formula; symmetry; theory; E_f [eV per atom]
ReAl6; Cmcm; DFT (r2SCAN); -0.21
Ti4C3N; R-3m; DFT (LDA); -1.26
AgIrO3; F-43m; DFT (r2SCAN); -0.62
Cu2WTe4; I-43m; DFT (r2SCAN); -0.05
Hf3NiPt2; Pnma; DFT (r2SCAN); -0.94
GeB2O4; Pbcn; DFT (r2SCAN); -2.10
CsKSi2; R3; DFT (r2SCAN); -0.14
LuInSe2; P63/mmc; r2SCAN+rVV10; -1.44
Ba2Al5As5; P3m1; DFT (r2SCAN); -0.75
Ba3Ru2O9; Cmcm; DFT (r2SCAN); -2.00
Rb2BeSiTe2Se2; Cc; r2SCAN+rVV10; -0.90
SrPd4B; P6/mmm; DFT (r2SCAN); -0.55
FeCo3Ga4; Im-3m; DFT (r2SCAN); -0.13
AsPSe3; P21/c; r2SCAN+D4; -0.06
Rb3Sc8S12; C2/m; r2SCAN+rVV10; -2.12
KRh5P3; P4/nmm; DFT (r2SCAN); -0.79
FrRb11(OCN)12; C2; r2SCANh; -1.07
La2BiN; P4/nmm; r2SCAN+rVV10; -1.52
CuAlP4; P21/c; DFT (r2SCAN); -0.29
Ni12GaTe20Cl3; C2/m; r2SCAN+rVV10; -0.34
AlB3C3; P6322; DFT (r2SCAN); -0.02
Na3Al3Sb4; I-43d; DFT (r2SCAN); -0.26
HfGe(PO4)2; C2; hybrid DFT (HSE06); -2.52
magnesium thioaluminate; P-3m1; r2SCAN+rVV10; -1.38